{"formula": "SiH4 adsorbed on α-cristobalite SiO2(101) with 4.9 Cl per nm²", "case": "coverage 0.61 per nm², intact", "xc": "r²SCAN+rVV10", "shortest nonbonded distance from adsorbate Si to surface Cl [Å]": 3.63, "largest change in Si-H bond length on adsorption [Å]": 0.001}
{"formula": "SiF4 adsorbed on Si0.5Ge0.5(100)-(2×1), with one Cl on each dimer atom", "case": "coverage 0.82 per nm², intact", "xc": "r²SCAN+rVV10", "remark": "one random arrangement of the alloy", "shortest nonbonded distance from adsorbate Si to surface Cl [Å]": 3.52, "largest change in Si-F bond length on adsorption [Å]": 0.002}
{"formula": "Ge(100)-(2×1) with one Cl on each dimer atom and adsorbed SiH4", "case": "not dissociated, surface concentration 0.78E14 cm-2", "xc": "r²SCAN+rVV10", "shortest nonbonded distance from adsorbate Si to surface Cl [Å]": 3.65, "largest change in Si-H bond length on adsorption [Å]": 0.002}